[ωB97X-D3(BJ)] the reactant complex of the gas-phase ligand exchange Al(CH3)2Cl + SiH(CH3)3 → AlH(CH3)2 + SiCl(CH3)3, singlet: d(Si–Cl) for the bond formed by the reaction = 3.62 Å, Mayer bond order (MBO) of the Si–Cl bond created during the reaction = 0.03
[HSE06 on r²SCAN geometries] amorphous In-Ga-Zn-O (In:Ga:Zn = 4:1:1), Zn atom (bonded to 4 O; 2.51 Å from the defect) at interstitial H (charge +1; as a hydroxyl; nearest metals Zn at 2.4 Å, Zn at 2.5 Å, In at 2.6 Å, Ga at 2.6 Å and Ga at 2.8 Å) (remark: such values missed their lab check; a learned potential made the glass): electric quadrupole interaction constant C_Q(⁶⁷Zn) = 11.0 MHz